{"formula": "Mo diffusion along the Σ5 (001) twist grain boundary in fcc Rh", "xc": "PBEsol", "remark": "the same calculation in r2SCAN missed its lab check", "excess energy of Mo on a substitutional site over the most favorable Mo configuration there [eV]": 0.00, "substitutional molybdenum–rhodium vacancy pair energy relative to the most stable molybdenum state there [eV]": 1.43, "interstitial or interstitialcy Mo defect energy, with the most stable Mo state there as zero [eV]": 1.90}